DFT results

Within DFT (PBE), RhCo (112̄0) in R3̄m (5.3 Å thick film) is found to have a specific surface energy of 2.20 J/m^2.
Within r2SCAN+D4, ordered In₀.₅Ga₀.₅Sb (112̄0) in P3m1 (4.5 Å thick film) is found to have an ionization potential of 5.27 eV.
GaAlAsBi (112̄0) in R3m (10.5 Å thick film) was studied in PET-OMat-S (machine-learned potential), where its specific surface energy equals 0.33 J/m^2.
A cadmium-on-yttrium substitution in Ga₃YN₄ in P4̄3m (substitution level 1/4) was studied in DFT (PBEsol), where its substitution energy E_sub equals 4.68 eV.
C₂As₂Te in P3̄m1 was studied in DFT-LDA, where its density of states within about 0.4 eV of the Fermi energy equals 0.242 states/eV per atom.
Within PET-OMAD-S (machine-learned potential), a phosphorus-on-tellurium substitution (site 1 of 4) in WSTe in P3m1 (substitution level 1/12) (remark: doubtful: it includes the strain energy of another functional's geometry) is found to have a substitution energy E_sub of -0.54 eV.
Ga4Al2PN5 in C2 was studied in DFT (r2SCAN), where its average distance from N to its 4 nearest neighbors equals 1.967 Å and its average distance from P to its 4 nearest neighbors equals 2.217 Å.
Within DFT (PBE), a bismuth-on-strontium substitution in PbSrTi₂O₆ in P4mm (substitution level 1/4) (remark: doubtful: the moment doesn't fit the electron count, so bands are partly filled on this k-mesh) is found to have a net magnetic moment of the simulation cell (spin only) of 0.555 μ_B and a largest on-site spin moment of 0.074 μ_B.
A neutral nitrogen vacancy (next to 3 Al and 1 Ga) in Ga₂AlN₃ in P6₃mc (simulation box of 48 atoms) was studied in DFT (r2SCAN) (remark: doubtful: the moment doesn't fit the electron count, so bands are partly filled on this k-mesh), where its net magnetic moment of the simulation cell (spin only) equals 0.532 μ_B and its largest on-site spin moment equals 0.014 μ_B.
Within HSE06@PBE, ordered Cd₀.₅Zn₀.₅S (112̄0) in R3m (7.9 Å thick film) is found to have a calculated min. direct gap of 3.044 eV.
Within vdW-DF, a neutral carbon vacancy in Al₂CTe in R3m (simulation box of 28 atoms) (remark: doubtful: the moment doesn't fit the electron count, so bands are partly filled on this k-mesh) is found to have a calculated energy separation between the highest filled and lowest empty states of 0.000 eV.
A sheet of AuScSSe in P3m1 (3 layers) was studied in DFT (PBE), where its calculated VBM–CBM gap equals 0.00 eV.